Calculated properties

Formula; Case; Method; Remark; S–C bond length [Å]; Δz above the uppermost heavy atom of the adsorbate-free surface [Å]
trimethylsilylated α-cristobalite SiO2(101) (2.4 OSiMe3/nm², 2.4 OH/nm²); "S atom (in COS; bonded to C) of reacted COS (turned into C2H3OS (with CH3 from the slab, on Si)), at a coverage of 0.61/nm²"; r2SCAN+rVV10; "one of several forms of this termination; other products may be lower"; 1.64; 1.5